Q: What does HISS give for RbAmCO5 (space group P63/mmc, No. 194)?
A: The largest spin moment on one atom is 3.454 μB.

Task: estimate the MACE-MPA-0 (machine-learned potential) result for Y2Pd6In (space group P-3m1, No. 164).
Answer: volume 19.2 Å³/atom

Task: estimate the PBEsol+DMFT result for orthorhombic perovskite scandium chromite (remark: not the ground state).
Answer: largest lasting moment of a d shell in the paramagnet 2.878 μB and largest instantaneous moment of a d shell 3.030 μB

Q: What does r²SCAN give for Ti on the Sb site in famatinite-type Cu3SbSe4 (1/4 substitution)?
A: The lattice constant a is 5.632 Å, the lattice constant c is 11.23 Å, the mean distance from the doped site to its 4 nearest neighbours is 2.432 Å and the change in volume per atom is -1.624 %.